Calculated properties

| crystal | symmetry | case | functional | remark | isotropic hyperfine coupling constant of ¹⁷⁷Hf [MHz] | ¹⁷⁷Hf anisotropic hyperfine parameter b (A∥ = a + 2b) [MHz] |
|---|---|---|---|---|---|---|
| monoclinic HfO$_2$ | P2$_1$/c, #14 | pair made of hafnium-site titanium and hafnium-site zirconium, charge -1, spin 1/2, about C1 symmetry, nucleus: Hf with 7 O at 2.04 to 2.29 Å, 3.22 Å from the atom with the most spin | HSE06 hybrid DFT | hardly checked against measurements for such a metal; the isotropic part lacks core polarization | 3.76 | 0.18 |